{"formula": "Pd₁₂V₂AlTi", "sg": "No. 139", "xc": "PBEsol+SOC", "density of states within about 0.4 eV of the Fermi level [states/eV per atom]": 0.700, "largest spin moment on one atom [μB]": 0.911, "largest orbital moment on one atom, in size [μB]": 0.013}
{"formula": "Pd₃CoZr₈", "sg": "No. 123", "case": "lattice fixed to that of Ti₈CoPd₃", "xc": "r2SCAN meta-GGA", "density of states within about 0.4 eV of the Fermi level [states/eV per atom]": 0.652}
{"formula": "TiTa₂SnO₈", "sg": "No. 10", "case": "at p = 7.5 GPa", "xc": "DFT (PBEsol)", "density of states within about 0.4 eV of the Fermi level [states/eV per atom]": 0.372, "spin polarisation near the Fermi level [%]": 31.23, "largest spin moment on one atom [μB]": 0.560}
{"formula": "TaNiF₆", "sg": "No. 123", "case": "P4/mmm atomic arrangement with 67% mixed pairs", "xc": "DFT (PBEsol)", "density of states within about 0.4 eV of the Fermi level [states/eV per atom]": 0.521, "spin polarisation near the Fermi level [%]": -45.46, "largest spin moment on one atom [μB]": 1.457, "energy relative to the Fm-3m order [meV/atom]": 118.6}
{"formula": "VTiO₄", "sg": "No. 109", "case": "+2% uniaxial deformation along [100]", "xc": "DFT (PBEsol)", "density of states within about 0.4 eV of the Fermi level [states/eV per atom]": 0.344, "spin polarisation near the Fermi level [%]": 78.90, "largest spin moment on one atom [μB]": 1.002, "energy relative to the unstrained cell [meV/atom]": 4.412, "uniaxial stress, positive in tension [GPa]": 7.251}
{"formula": "PtPdFe₄B₄", "sg": "No. 83", "case": "AFM, alternating (001) planes", "xc": "WC", "density of states within about 0.4 eV of the Fermi level [states/eV per atom]": 0.878, "largest spin moment on one atom [μB]": 1.863}
{"formula": "BaMoW2Se3", "sg": "P21/m", "xc": "TPSS", "density of states within about 0.4 eV of the Fermi level [states/eV per atom]": 0.411}
{"formula": "WNb₆TaC₄", "sg": "No. 156", "case": "at p = 2 GPa", "xc": "DFT (PBEsol)", "density of states within about 0.4 eV of the Fermi level [states/eV per atom]": 0.446}
{"formula": "HfTaNb2O8", "sg": "C2/m", "xc": "MS-PBEl", "density of states within about 0.4 eV of the Fermi level [states/eV per atom]": 0.498}
{"formula": "MoCuSe₄", "sg": "No. 2", "xc": "BEEF-vdW", "density of states within about 0.4 eV of the Fermi level [states/eV per atom]": 0.567}
{"formula": "SrScS2", "sg": "P4/mmm", "xc": "HSE06 hybrid DFT", "density of states within about 0.4 eV of the Fermi level [states/eV per atom]": 0.363}
{"formula": "Y₅O₇", "sg": "No. 12", "case": "+4.5% uniaxial deformation along [010]", "xc": "HSE06 hybrid DFT", "density of states within about 0.4 eV of the Fermi level [states/eV per atom]": 0.129, "energy relative to the unstrained cell [meV/atom]": 20.13, "uniaxial stress, positive in tension [GPa]": 10.34}
{"formula": "In₃CuAg₁₂", "sg": "No. 123", "case": "-2.4% uniaxial deformation along [110]", "xc": "r2SCAN meta-GGA", "density of states within about 0.4 eV of the Fermi level [states/eV per atom]": 0.300, "uniaxial stress, positive in tension [GPa]": -2.938}
{"formula": "Al₆Tl₄TiHf", "sg": "No. 42", "xc": "HSE06 hybrid DFT", "density of states within about 0.4 eV of the Fermi level [states/eV per atom]": 0.358}
{"formula": "BiIn₂Zr₁₂Sb", "sg": "No. 202", "xc": "MVS", "density of states within about 0.4 eV of the Fermi level [states/eV per atom]": 1.099}
{"formula": "Ni₂PtPd₅Co₄", "sg": "No. 1", "case": "P1 atomic arrangement with 40% mixed pairs", "xc": "r2SCAN+rVV10", "density of states within about 0.4 eV of the Fermi level [states/eV per atom]": 0.862, "spin polarisation near the Fermi level [%]": -64.87, "largest spin moment on one atom [μB]": 2.177}
{"formula": "Al₂Ni₄IrRuC", "sg": "No. 123", "case": "+3.6% strain along the [110] axis, no transverse cell relaxation", "xc": "DFT (PBEsol)", "density of states within about 0.4 eV of the Fermi level [states/eV per atom]": 0.662, "energy relative to the unstrained cell [meV/atom]": 13.87, "uniaxial stress, positive in tension [GPa]": 10.22}
{"formula": "Hf₃Sn₃C₄Ge₂", "sg": "No. 25", "xc": "BEEF-vdW", "density of states within about 0.4 eV of the Fermi level [states/eV per atom]": 0.294}
{"formula": "Nb2Co2GeSi", "sg": "Pmc21", "xc": "DFT-LDA", "remark": "doubtful: the average over energy may be far from the value at the Fermi level itself, and can even change the other way", "density of states within about 0.4 eV of the Fermi level [states/eV per atom]": 0.591}
{"formula": "RuTaSc", "sg": "No. 47", "case": "lattice fixed to that of HfScRu", "xc": "DFT (PBEsol)", "density of states within about 0.4 eV of the Fermi level [states/eV per atom]": 0.812}
{"formula": "Sn₄Rh", "sg": "No. 152", "case": "-1% isotropic strain within the (112̄0) plane", "xc": "DFT (PBEsol)", "density of states within about 0.4 eV of the Fermi level [states/eV per atom]": 0.329, "energy relative to the unstrained cell [meV/atom]": 2.051, "mean in-plane stress, positive in tension [GPa]": -1.437}
{"formula": "D024 Pt₃Ti", "case": "+0.5% isotropic strain within the (101̄0) plane", "xc": "DFT (PBEsol)", "density of states within about 0.4 eV of the Fermi level [states/eV per atom]": 0.548, "energy relative to the unstrained cell [meV/atom]": 0.959, "mean in-plane stress, positive in tension [GPa]": 2.297}
{"formula": "Al2W2O7", "sg": "C2/m", "case": "at 2.5 GPa", "xc": "r2SCAN meta-GGA", "density of states within about 0.4 eV of the Fermi level [states/eV per atom]": 0.227}
{"formula": "Al4BiAs2", "sg": "P1", "xc": "r2SCAN meta-GGA", "density of states within about 0.4 eV of the Fermi level [states/eV per atom]": 0.210}